NbPtPd4 in Cmmm by DFT-PBEsol → density of states within about 0.2 eV of the Fermi level 0.708 states/eV per atom, shear modulus (Hill average) 90.57 GPa, Young's modulus (Hill average) 239.3 GPa, Poisson's ratio (Hill average) 0.321, longitudinal speed of sound in a polycrystal 5.100 km/s, transverse speed of sound in a polycrystal 2.619 km/s
AgBaZn₂ in R-3m, (11-20) slab, t_film = 6.7 Å by DFT-HSE06 → density of states within about 0.2 eV of the Fermi level 0.507 states/eV per atom
Ru₃V, (111) surface slab, thickness of about 9 Å, with substitution of the outermost Ru by Ir by DFT-HSE06 (remark: doubtful) → density of states within about 0.2 eV of the Fermi level 0.722 states/eV per atom
Ir₈Ta in I4/mmm, (110) slab, t_film = 11.6 Å by DFT-PBEsol → density of states within about 0.2 eV of the Fermi level 1.146 states/eV per atom